{"formula": "LaRh2B2P", "sg": "I4/mmm, #139", "xc": "r2SCAN+D3(BJ)-ATM", "formation energy [eV per atom]": -0.73}
{"formula": "RbK2Ag3Sb2", "sg": "R-3m, #166", "xc": "PET-OMat-S+D3(BJ) (machine-learned potential)", "formation energy [eV per atom]": -0.30}